First-principles data

compound  space group  case  functional  remark  result  expt.
YAl3Se6  P2/m  -  r2SCAN+rVV10  -  energy of formation -1.2 eV/atom  -
Ta6Ni7Sn7  R3  (2-1-13) surface, no spin  r²SCAN  -  surface energy 2.0 J/m2  -
TaVGe$_2$  Pbam, orthorhombic  no spin  r²SCAN  -  calculated band gap 0.0 eV  -
rock-salt LiBr  Fm$\bar{3}$m, cubic  -  diffusion Monte Carlo on cohesion (with LDA's fixed nodes, against r2SCAN)  -  correction by diffusion Monte Carlo to the cohesive energy 0.14 eV per atom  -
LaFe$_2$Ge$_2$  I4/mmm, tetragonal  -  r²SCAN  -  net moment 1.1 μB/atom  -
FeO  Immm, orthorhombic  double counting: following, bands: pbesol, kelvin: 600  PBEsol+DMFT at 600 K  -  share of one kind of magnetic ion in the states at the poorer edge of the gap by DMFT 0.00 %  -
Au$_2$CSe  P1, triclinic  -  r2SCAN+rVV10  -  volume 18 Å³/atom  -
CaYCuO$_3$  P2$_1$/c, monoclinic  -  r²SCAN  -  net moment 0.0 μB/atom  -
CrNi$_8$Si$_2$  Immm, orthorhombic  -  r²SCAN  -  bulk modulus 205 GPa  -
K$_3$LaBi$_2$Se$_6$  C2/m, monoclinic  light: 520, lifetime: 1, gap: HSE06, bands: semilocal  a photovoltaic cell's simulation (drift-diffusion, with HSE06's gap and AMSET on r2SCAN's bands)  -  cell efficiency under the laser at 520 nm 13.5 %; open-circuit voltage under the laser at 520 nm 1.42 V; short-circuit current per watt under the laser at 520 nm 165 mA/W; fill factor under the laser at 520 nm 57 %  -
Ba$_2$Mg$_3$Sn$_2$  Cmcm, orthorhombic  -  r²SCAN  -  energy of formation -0.6 eV/atom  -
P$_2$O$_5$  P2$_1$/m, monoclinic  -  HSE  -  calculated least direct gap 7.06 eV  -
LiCrO$_2$  C2/c, monoclinic  -  a test of r2SCAN+U's magnetic order (no splitting calculated)  not an altermagnet  mean altermagnetic splitting in HSE06 0.000 eV  -
FeZrO$_4$  P2$_1$/c, monoclinic  -  r2SCAN+U  -  density 5.43 g/cm³; energy above competing phases 108 meV/atom  -
Ba$_4$Sr$_2$Sn$_3$Tc$_3$O$_{18}$  P4/mbm, tetragonal  -  HSE  -  energy of formation -2.3 eV/atom  -
VI$_3$  P4$_2$/m, tetragonal  -  r2SCAN+U+rVV10  -  density 4.84 g/cm³; energy above competing phases 53 meV/atom  VI3 (rhombohedral, R-3): density 5.21 g/cm³
Sn$_2$Se$_3$  Pnma, orthorhombic  -  r2SCAN+rVV10  -  energy of formation -0.5 eV/atom  -
Cu$_2$Ni$_3$O$_5$  C2/m, monoclinic  -  r2SCAN+U  -  energy of formation -1.0 eV/atom  -
ScVN$_2$  Fd$\bar{3}$m, cubic  -  r²SCAN  -  largest atomic moment 1.18 μB; magnetisation 0.00 T; size of the spin polarisation at Fermi level 0.00 %; lead of parallel spins over the best other order -111 meV per magnetic atom  -
Zn$_4$Ge$_4$SbAs$_7$(110) slab  F$\bar{4}$3m, cubic  -  r²SCAN  -  surface energy 0.4 J/m2  -
Na3Mg2Mo3O8  I213  -  r2SCAN+U  -  bulk modulus 133 GPa  -
Nb2Mn3Zn  P63/mmc  -  r²SCAN  -  volume 15 Å³/atom  -
Cs2MnI4  P21/m  -  r2SCAN+U+rVV10  -  volume 46 Å³/atom  -
Ti4Mn5NiGe2  Amm2  -  r²SCAN  -  shear modulus 96 GPa; Young's modulus 221 GPa  -